Calculated properties

Formula; Case; Theory; Remark; Result
(100)-oriented orthorhombic Hf0.5Zr0.5O2 on amorphous Al2O3; "O atom (bonded to 3 Al at 1.76 to 1.98 Å; 2.6 Å from the defect's centre; 2.0 Å into the amorphous Al2O3 from the interface) at interstitial H (charge +1; 1.5 Å into the amorphous Al2O3 from the interface) in a stack"; PBEsol ΔSCF on HSE06 geometries; "atoms' shifts narrowly missed their lab check; one small model of the interface; the alloy is an ordered stand-in; includes this model's interface dipole"; "core-level O 1s binding-energy shift (relative to the mean line inside the orthorhombic Hf0.5Zr0.5O2 without the defect) 0.55 eV; initial-state part of the O 1s shift (relative to the mean line inside the orthorhombic Hf0.5Zr0.5O2 without the defect) -0.28 eV; screening part of the O 1s XPS chemical shift, measured from the mean line position within the orthorhombic Hf0.5Zr0.5O2 with the defect absent 0.83 eV"
indium zinc oxide (amorphous, 1 In per 3 Zn); "O atom (neighbours Zn at 1.92 Å (which has 3 O), Zn at 2.05 Å (4 O), Zn at 2.06 Å (4 O), In at 2.18 Å (5 O); 2.78 Å from the defect) at an O vacancy (charge +2; the missing O was bonded to 4 Zn; nearest metals Zn at 2.4 Å, Zn at 2.5 Å, Zn at 2.5 Å, Zn at 2.6 Å and Zn at 2.8 Å)"; LAK ΔSCF on r2SCAN geometries; "not checked against measurements; a learned potential made the glass; without the cell's charged background, about 0.2 eV higher per unit of positive charge"; ΔEB(O 1s) with respect to the pristine-film O average 0.58 eV
a-In–Ga–Zn–O with cation ratio In:Ga:Zn = 4:2:3; O atom (neighbours Ga at 1.90 Å (which has 5 O), Ga at 1.93 Å (5 O), Zn at 1.95 Å (4 O), In at 2.28 Å (6 O)), melt-quench model no. 1, without defects; HSE06 ΔSCF on r2SCAN geometries; "not checked against measurements; a learned potential made the glass"; ΔEB(O 1s) with respect to the pristine-film O average 0.38 eV
adsorbate-free Co(0001); "O atom (bonded to H and C; donating an H bond to O) of intact adsorbed acetylacetone (enol), adsorbed at a surface density of 1.19 × 10¹⁴ per cm²"; r2SCAN ΔSCF on r2SCAN+rVV10 geometries; not checked against measurements; "core-level O 1s binding-energy shift (relative to O bonded to H and C in gaseous Hacac, after adding the adsorbate-free surface's work function) -1.36 eV; initial-state part of the O 1s shift (relative to O bonded to H and C in gaseous Hacac, after adding the adsorbate-free surface's work function) 1.16 eV; final-state (screening) part of the O 1s shift (relative to O bonded to H and C in gaseous Hacac, after adding the adsorbate-free surface's work function) -2.52 eV"
alpha-alumina; carbon incorporated on the oxygen sublattice, charge -2, atom: O with 3 Al at 1.77 to 1.85 Å, 2.1 Å from the defect; r2SCAN ΔSCF; such values missed their lab check; "ΔEB(O 1s) relative to the perfect crystal -1.74 eV; O 1s BE shift due to initial-state effects, relative to the perfect lattice -1.88 eV; final-state contribution to the O 1s core-level shift relative to the perfect crystal 0.14 eV"
am-InGaZnO4; "O atom (of a hydroxyl; neighbours Zn at 1.97 Å (which has 4 O), Zn at 2.15 Å (5 O), Ga at 2.18 Å (6 O); H at 0.983 Å; 0.98 Å from the defect) at interstitial H (charge -1; as a hydroxyl; nearest metals Zn at 2.5 Å, Ga at 2.6 Å, Ga at 2.6 Å, Zn at 2.7 Å and In at 3.0 Å)"; HSE06 ΔSCF on r2SCAN geometries; "a learned potential made the glass; it may ionize in a larger cell; metals trap two of the electrons, and in HSE06 such forms are almost never as stable as charge +1; includes a lasting rearrangement of the glass; without the cell's charged background, about 0.2 eV higher per unit of positive charge"; ΔEB(O 1s) with respect to the pristine-film O average 0.86 eV
SiO2 on the polar faces of 4H-SiC; "O atom (bonded to 1 H at 0.96 Å and 1 Si at 1.60 Å with an angle of 119°; 4.8 Å from the defect's centre; 3.5 Å into the amorphous SiO2 from the interface at the Si face (0001) of 4H-SiC) at an O vacancy (charge 0; 3.8 Å into the amorphous SiO2 from the interface at the C face (000-1) of 4H-SiC) in a stack"; HSE06 ΔSCF; "atoms' shifts narrowly missed their lab check; one small model of the interface"; O 1s chemical shift from the average binding energy in the bulk-like region of the amorphous SiO2 in the absence of the defect -0.30 eV
amorphous In-Ga-Zn oxide (In:Ga:Zn = 1:4:1); O atom (of those within 4 Å) whose 1s level changes most at an O vacancy holding one H (charge +1); LAK ΔSCF on r2SCAN geometries; "not checked against measurements; a learned potential made the glass; without the cell's charged background, about 0.2 eV higher per unit of positive charge; some sites include a lasting rearrangement of the glass"; "average O 1s chemical shift from the mean oxygen binding energy in the defect-free film (6 sites) 0.41 eV; ΔBE(O 1s) relative to the O mean in the defect-free film (min of 6 sites) -0.28 eV; XPS binding-energy shift of O 1s from the oxygen average in the defect-free film (highest value among 6 sites) 1.00 eV"